DFT results

| Formula | Symmetry | Case | Theory | Remark | Result |
|---|---|---|---|---|---|
| Rh2CaSrGe2 | No. 99 | - | SCAN | doubtful: it includes the strain energy of another functional's geometry | heat of formation -0.8 eV atom⁻¹ |
| HgLiBr3 | No. 12 | biaxial ε∥ = +1%, (001) plane | r2SCAN+D3(BJ) | - | energy relative to the unstrained structure 0.461 meV/atom; ⟨σ∥⟩ (tension positive) 0.257 GPa |